gaseous SiI(OMe)3⁺, doublet, cation of: iodotrimethoxysilane by ωB97X-D3(BJ) → maximum O-Si-O angle 118 °
gaseous Si(GeH3)(OMe)3, name: (germyl)trimethoxysilane by ωB97X-D3(BJ) → maximum O-Si-O angle 112 °
gaseous SiMe(OEt)3, name: triethoxy(methyl)silane by ωB97X-D3(BJ) → maximum O-Si-O angle 112 °
gaseous SiF(OH)3⁺, doublet, cation of: fluorotrihydroxysilane by ωB97X-D3(BJ) → maximum O-Si-O angle 114 °